Computed values

DFT-r2SCAN gives Mn3Fe3As2P in P-62m a D_calc of 7.59 g/cm³, a formation energy with respect to competing phases of 33 meV per atom, an atomisation energy per atom of 3.99 eV atom⁻¹ and a Fermi-level density of states of 0.35 per eV per atom. DFT-r2SCAN predicts that TiPt2Zn in I4/mmm has a D_calc of 14.26 g/cm³, a formation energy with respect to competing phases of -61 meV per atom, an atomisation energy per atom of 5.29 eV atom⁻¹ and a Fermi-level density of states of 0.15 per eV per atom. DFT-r2SCAN predicts that Pb2BiIr3O11 in Pn-3 has a D_calc of 10.56 g/cm³, a formation energy with respect to competing phases of 46 meV per atom, an atomisation energy per atom of 4.60 eV atom⁻¹ and a Fermi-level density of states of 0.26 per eV per atom. r2SCAN+rVV10 gives TlSbO3 in P6322 a D_calc of 7.22 g/cm³, a formation energy with respect to competing phases of -82 meV per atom and an atomisation energy per atom of 4.17 eV atom⁻¹. DFT-r2SCAN gives LaPd5Sb in R-3 a D_calc of 10.10 g/cm³, a formation energy with respect to competing phases of 15 meV per atom, an atomisation energy per atom of 4.54 eV atom⁻¹ and a Fermi-level density of states of 0.31 per eV per atom. DFT-r2SCAN gives Zr9Au4C6 in R-3m a D_calc of 9.21 g/cm³, a formation energy with respect to competing phases of 16 meV per atom, an atomisation energy per atom of 6.68 eV atom⁻¹ and a Fermi-level density of states of 0.43 per eV per atom. DFT-r2SCAN predicts that MgSO3 in R-3 has a D_calc of 2.94 g/cm³, a formation energy with respect to competing phases of 76 meV per atom and an atomisation energy per atom of 4.66 eV atom⁻¹. r2SCAN+rVV10 predicts that In2IrO6 in P42/mnm has a D_calc of 7.85 g/cm³, a formation energy with respect to competing phases of 65 meV per atom and an atomisation energy per atom of 4.66 eV atom⁻¹. r2SCAN+rVV10 gives Nd11As12Se11 in C2/m a D_calc of 6.80 g/cm³, a formation energy with respect to competing phases of 18 meV per atom and a Fermi-level density of states of 0.06 per eV per atom. DFT-r2SCAN predicts that Mg2WMoN4 in P-6m2 has a D_calc of 8.26 g/cm³, a formation energy with respect to competing phases of 0 meV per atom and an atomisation energy per atom of 5.59 eV atom⁻¹. DFT-r2SCAN gives NaLa3Tl4 in Im-3m a D_calc of 8.50 g/cm³, a formation energy with respect to competing phases of 21 meV per atom, an atomisation energy per atom of 3.10 eV atom⁻¹ and a Fermi-level density of states of 0.76 per eV per atom. DFT-r2SCAN predicts that Li4CaGd2Al2N6 in C2/m has a D_calc of 4.91 g/cm³ and an atomisation energy per atom of 4.71 eV atom⁻¹. DFT-r2SCAN predicts that AlTa3N4 in P63/mmc has a D_calc of 12.87 g/cm³, a formation energy with respect to competing phases of 65 meV per atom, an atomisation energy per atom of 7.19 eV atom⁻¹ and a Fermi-level density of states of 0.01 per eV per atom. DFT-PBEsol predicts that Sc2MgC in P3m1 has a D_calc of 2.78 g/cm³, a formation energy with respect to competing phases of 60 meV per atom and a Fermi-level density of states of 0.69 per eV per atom. DFT-r2SCAN gives Ba2Al2GeO3 in R32 a D_calc of 4.61 g/cm³, a formation energy with respect to competing phases of 127 meV per atom and an atomisation energy per atom of 5.23 eV atom⁻¹. r2SCAN+rVV10 gives Ti2VO6 in C2/m a D_calc of 4.01 g/cm³, a formation energy with respect to competing phases of 36 meV per atom and an atomisation energy per atom of 6.65 eV atom⁻¹. DFT-r2SCAN predicts that Zr3InC2 in P63/mmc has a D_calc of 6.86 g/cm³, a formation energy with respect to competing phases of -14 meV per atom, an atomisation energy per atom of 6.70 eV atom⁻¹ and a Fermi-level density of states of 0.25 per eV per atom. r2SCAN+rVV10 predicts that cubic perovskite SrTaO3 in Pm-3m has a D_calc of 8.08 g/cm³, a formation energy with respect to competing phases of 69 meV per atom, an atomisation energy per atom of 6.95 eV atom⁻¹ and a Fermi-level density of states of 0.22 per eV per atom. r2SCAN+D4 gives H2Si2O3 in R3m a D_calc of 1.68 g/cm³ and a formation energy with respect to competing phases of 59 meV per atom. As measured, H2Si2O3 (R-3) has a density of 1.88 g/cm³ (293 K). r2SCAN+rVV10 predicts that MoHg6P13Te in P-3 has a D_calc of 6.80 g/cm³, a formation energy with respect to competing phases of 251 meV per atom, an atomisation energy per atom of 2.67 eV atom⁻¹ and a Fermi-level density of states of 0.28 per eV per atom. DFT-r2SCAN predicts that Fe2P-type Pt2Ge in P-62m has a D_calc of 16.55 g/cm³, a formation energy with respect to competing phases of 68 meV per atom, an atomisation energy per atom of 5.44 eV atom⁻¹ and a Fermi-level density of states of 0.19 per eV per atom. r2SCAN+rVV10 predicts that LaThC2 in R-3m has a D_calc of 8.53 g/cm³, a formation energy with respect to competing phases of 219 meV per atom, an atomisation energy per atom of 6.64 eV atom⁻¹ and a Fermi-level density of states of 0.81 per eV per atom. DFT-r2SCAN gives AuNb29N50 in Amm2 a D_calc of 5.75 g/cm³, a formation energy with respect to competing phases of 98 meV per atom, an atomisation energy per atom of 6.29 eV atom⁻¹ and a Fermi-level density of states of 0.25 per eV per atom. DFT-r2SCAN gives Lu2Co3CuB4 in P-4m2 a D_calc of 9.64 g/cm³, an atomisation energy per atom of 5.57 eV atom⁻¹ and a Fermi-level density of states of 0.393 per eV per atom.